First-principles data

crystal, space group, theory, remark, total magnetic moment per atom [μ_B/atom]
ScIn3S6, I41md, r2SCAN+rVV10, -, 0.00
monoclinic calcium vanadium oxide (CaV₅O₇), "P2₁, no. 4", r2SCAN+U, -, 0.00
triclinic vanadium zinc carbide (VZnC), "P1, no. 1", DFT-r2SCAN, -, 0.00
monoclinic Mg₃VN₂Se₂, "P2₁, no. 4", r2SCAN+rVV10, the magnetic order is undecided, 0.12
hexagonal dimolybdenum trioxide (Mo₂O₃), "P6₃/mcm, no. 193", r2SCAN+U, -, 0.00
CrCoNiCuH4, I-4m2, DFT-r2SCAN, -, 0.56
tetragonal ZnGe₂P₂, "I4₁/amd, no. 141", r2SCAN+rVV10, -, 0.00
monoclinic YSbSe₄, "P2₁/m, no. 11", r2SCAN+rVV10, -, 0.00
cubic Laves phase LaPt₂, -, DFT-r2SCAN, -, 0.00
hexagonal strontium scandium iridium oxide (SrSc₂IrO₆), "P6₃/m, no. 176", DFT-r2SCAN, the magnetic order is undecided, 0.00
Zr2Be2SiB, P-62m, DFT-r2SCAN, -, 0.00
trigonal calcium lanthanum oxide (Ca₂La₂O₅), "P3̄, no. 147", DFT-r2SCAN, -, 0.00
orthorhombic iron(IV) fluoride (FeF₄), "P2₁2₁2, no. 18", DFT-r2SCAN, -, 0.00
triclinic silver boride (Ag₃B₂), "P1̄, no. 2", DFT-r2SCAN, -, 0.00
orthorhombic yttrium boride (Y₃B₂), "Immm, no. 71", DFT-r2SCAN, -, 0.00
rhombohedral potassium ruthenium oxide (KRuO₃), "R3̄, no. 148", DFT-HSE06, -, 0.00